[Zn(H₂O)₆]²⁺ + C₂H₆O₂ = [Zn(C₂H₆O₂)(H₂O)₄]²⁺ + 2 H₂O (aqueous), ligand, in any protonation state: ethylene glycol | r2SCAN-D4/SMD//B3LYP-D4 with no outer waters (remark: the same calculation in ωB97M-V/SMD missed its lab check; the method's mean absolute error on like measurements is 8.8 log units) | decadic logarithm of the complexation constant at 25 °C 0.1